Computed values

Within r2SCAN+rVV10+SOC, tetragonal YLaPo2 (P4/mmm) (remark: doubtful: the cell and its end members may not have kept one structure) is found to have a ΔH_mix relative to LaPo (Fm-3m) and YPo (Fm-3m) of 27.98 meV per atom.